Computed values

compound; case; method; Ge(central)–Se(leaving) Wiberg index; IAO charge on the central Ge atom [e]; net atomic charge of the leaving Se from IAO population analysis [e]; Ge-F WBO (bond being formed)
first transition state for Ge–Se bond cleavage in GeH2(OH)-SeGeH3 (GeSe cluster model) by HF in water; "3 further explicit waters, etchant at 1 mol/L, associative path; at this point: Ge-F forms and 2 H transfers"; ωB97M-V/SMD//B3LYP-D4; 0.69; 0.96; -0.57; 0.31